DFT results

Formula & Space group & Case & Theory & Result \\
\hline
Ti2NbVCr2N6 & P3m1 & 1 + 1 superlattice & DFT (PBEsol) & density of states within about 0.4 eV of the Fermi energy 0.562 states/eV per atom; DOS spin polarization near E$_{F}$ 13.66 %; maximum local spin moment 2.193 Bohr magnetons \\
ordered InSb$_{0.75}$P$_{0.25}$ & #215 & - & HSE06 hybrid DFT & calculated band gap 0.3 eV \\